Calculations on a palladium monoselenide(101) slab (P4_2/mmc) (film thickness 12.7 Å) with HSE06 hybrid DFT yield an IP of 5.6 eV.
Calculations on a lithium monoarsenide(100) slab (P2_1/c) (film thickness 10.2 Å) with GGA-PBEsol yield an IP of 3.7 eV.
Calculations on a Cl6 Sr1 Th1(10-10) slab (R-3) (film thickness 5.9 Å) with SOGGA yield an IP of 7.4 eV.
With GGA-PBEsol, we obtain for a ThCr2Si2-type BaRu2As2(101) slab (film thickness 3.9 Å) an IP of 4.3 eV.
Calculations on a Hf2 Mg3 N6 Ti1(100) slab (C2/m) (film thickness 6.6 Å) with HSEsol yield an IP of 4.4 eV.
Calculations on a Ca2 Mg1 S3(11-20) slab (P-3m1) (film thickness 9.7 Å) with GGA-PBEsol yield an IP of 4.5 eV.
Calculations on a K1 Te2 Y1(10-10) slab (R-3m) (film thickness 5.1 Å) with DFT-LDA yield an IP of 4.2 eV.
Calculations on substitutional Hf on the Zr site in a sheet of I2 Se2 Zr1 (with 16.7% hafnium) with DFT-LDA yield an IP of 6.0 eV.